DFT results

| formula | space group | system | functional | remark | surface energy [J/m2] | experiment |
|---|---|---|---|---|---|---|
| B1 TiC | - | (001) face, 8.6 Å thick layer | DFT (r2SCAN) | - | 1.82 | TiC (Fm-3m): mean surface energy 1.19 J/m² (polycrystal) |
| yttrium aluminum nitride (YAlN₂) | R3m | (112̄0) face, 5.1 Å thick layer | DFT-LDA | doubtful: it includes the strain energy of another functional's geometry | 1.35 | - |
| tetragonal GeS₂ | I4̄2d | (110) face, 5.9 Å thick layer | rev-vdW-DF2 | doubtful: it includes the strain energy of another functional's geometry | 0.70 | - |
| Nb2O5 | Pmmn | (010) surface, 6.4 Å film | DFT (PBE) | doubtful: it includes the strain energy of another functional's geometry | 0.52 | - |